Computed values

Calculations on the reaction BCl* → B* + Cl* (decomposition of an adsorbed fragment; the group's Cl moves to a surface Ge atom that is three or more bonds from its site) bridging neighbouring atoms of two dimers in one row (Ge and Ge) on Si(001) 2×1 surface with the first layer replaced by Ge, without co-adsorbates (2.36 nm² slab cell) with HSE06-D3(BJ)//r2SCAN+rVV10 (remark: r2SCAN+rVV10 missed its lab check on barriers; the surface rearranged as it relaxed) yield an activation barrier of 1.42 eV and a reverse barrier of 0.36 eV.
With rev-vdW-DF2, we obtain for an adatom of O on free-standing monolayer 1T-SnS2 (remark: the same atoms are lower as another defect; not checked against measurements) a binding energy of the free neutral atom to the sheet (positive if bound) of 3.97 eV.
With PBE0-D3(BJ)//ωB97X-D3(BJ), we obtain for the dissociation of ScCl<sub>2</sub>(NCO) into ScCl(NCO) and Cl in the gas phase (remark: not checked against measurements) a bond dissociation energy at 0 K of 5.22 eV.
Calculations on the reaction H(g) + CH3* → CH4(g) (abstraction by a radical) at a surface Si atom on otherwise H-covered 4H-SiC(0001) (a neighbouring Si bears H, 0.98 nm² cell) with RPBE//r2SCAN+rVV10 (remark: r2SCAN+rVV10 missed its lab check on barriers) yield an activation barrier (from the adsorbed state) of 0.78 eV, a transition-state energy (relative to the separated reactants) of 0.80 eV and a reverse barrier (from the adsorbed products) of 2.15 eV.